the reaction Cu(P(CH3)3)(Cp)* → Cu(P(CH3)3)* + (Cp)* on Al-terminated θ-CuAl2(001) precovered with 2.7 CH3CH(CH2)CH3 per nm², 1.83 nm² cell
functional: rev-vdW-DF2
remark: the saddle has no imaginary mode on a rigid slab; the surface itself rearranges; the layer rearranges into a higher form than its reference, and a lower one may exist; the search may have missed a lower arrangement of the layer
r(Cu···C) of the scissile bond in the transition structure: 2.86 Å
net QTAIM charge on the adsorbate in the transition state: -2.12 e
zero-point energy correction to the forward activation energy: 0.00 eV